Computed values

Crystal	Symmetry	Case	Method	Result
MoNb2TaC4	Cm	+3.6% [100]/[010] shear strain	GGA-PBEsol	electronic density of states near the Fermi level (within about 0.2 eV) 0.310 states/eV per atom; strain energy Es 11.94 meV atom⁻¹; τ 9.772 GPa
CuInSn	F-43m	-	GGA-PBEsol	electronic density of states near the Fermi level (within about 0.2 eV) 0.363 states/eV per atom; ⟨vF⟩ 11.74 10⁵ m/s; Hill shear modulus 25.44 GPa; modulus of elasticity (Hill average) 68.42 GPa; c11 113.5 GPa; c12 53.30 GPa
Mo5Nb3	P4/mmm	-	GGA-PBEsol	electronic density of states near the Fermi level (within about 0.2 eV) 0.490 states/eV per atom
NiAs-type ScTe	P63/mmc	-2.4% uniaxial strain along [11-20], other dimensions held	DFT-LDA	electronic density of states near the Fermi level (within about 0.2 eV) 0.849 states/eV per atom